[r2SCAN] Be-doped wurtzite ZnO with Be on 33.3% of cation sites, 0 GPa, Zn₃₂Be₁₆O₄₈ quasirandom supercell, single configuration (remark: not checked against measurements): piezoelectric coupling coefficient kt^2 = 2.9 %